Computed values

cubic Re$_{6}$La$_{4}$O$_{19}$ (I23)
functional: r2SCAN
plasmonic quality factor −ε$_{1}$/ε$_{2}$ at 633 nm: 0.00
reflectivity at 633 nm: 19 %
⟨ε$_{2}$^inter⟩ (λ = 800–2500 nm): 7.6
⟨σ$_{abs}$⟩/V over the 700–1350 nm band for a small sphere in H₂O: 8.5 μm² per μm³
⟨σ$_{abs}$⟩/V over the 400–700 nm band for a small sphere in H₂O: 6.7 μm² per μm³